BaAgO2 (P4/mmm) by PBEsol -> volume 16.3 Å³/atom
Ca2VO3 (Immm), +1.6% uniaxial strain along [010], other dimensions held by PBEsol -> highest zone-centre vibration of the computed cell 485.2 cm⁻¹, largest spin moment on one atom 2.118 μB, energy relative to the unstrained cell 2.621 meV/atom, uniaxial stress, positive in tension 4.287 GPa